Calculated properties

amorphous Al₂O₃ on an amorphous InGaZn₄O₇ substrate, added F atom (bonded to 1 Al at 1.84 Å; 2.1 Å into the amorphous Al2O3 from the interface) at an O vacancy with added F (charge +1; 2.1 Å into the amorphous Al2O3 from the interface) in a stack / r2SCAN ΔSCF on HSE06 geometries (remark: atoms' shifts narrowly missed their lab check; one small model of the interface) / core-level F 1s binding energy (on a scale that puts the mean O 1s line of the amorphous Al2O3 at 531 eV, calibrated to one measured line of each element): 685.87 eV
gas-phase reaction CH3CH2NH2 → CH2NH2 + CH3 / a collision-limit estimate on CCSD(T)//PBE0-D3(BJ) with Lindemann falloff (remark: not checked against measurements) / log10 of the upper limit to the rate constant in s⁻¹ at 300 °C in 100 Pa of N₂: -12.6
4H-silicon carbide, O-Sc pair (Oᵢ–Sc_Si), 4H polytype, charge +1, spin 1, on the quasi-cubic site of Si, about C1 symmetry, nucleus: C with 3 Si at 1.85 to 1.88 Å and 1 Sc at 2.13 Å, 3.68 Å from the atom with the most spin / DD-PBE0 on HSE06 geometries (remark: the ground state is unsure) / ¹³C isotropic hyperfine parameter a_iso: 20.7 MHz / anisotropic ¹³C HFC A_aniso (A∥ = A_iso + 2A_aniso): 21.0 MHz / net spin within the atom's Voronoi cell: 0.431 electrons
plasma-free, thermal ALD of Ni₂Al₃ on its own Al-terminated (101̄1) face, dosing nickelocene before AlH(CH₃)₂, doses: 10 Pa for 2 s then 100 Pa for 10 s, with 5 s purges / a mean-field microkinetic model on r2SCAN+rVV10//rev-vdW-DF2 (worse than guessing on published processes) (remark: this model missed its lab check; the model has no sink for the precursor's carbon, so any that stays limits growth; the cycles deposit an excess of the co-reactant's metal, with solid C favoured; the co-reactant alone keeps depositing its own metal; not yet steady) / net growth per cycle of aluminum at a deposition temperature of 200 °C: 2900 atoms/nm² / net growth per cycle of nickel at a deposition temperature of 200 °C: 0.00 atoms/nm²